- C16H12Cl2N4Zn in P-1: r2SCAN+rVV10 shifted to the HSE06 gap long-wavelength refractive index 1.88, optical dielectric constant 3.54, real part of the complex refractive index at 589 nm 1.97, long-wavelength refractive-index anisotropy 0.285, double refraction for 589 nm light 0.342, ν_d 11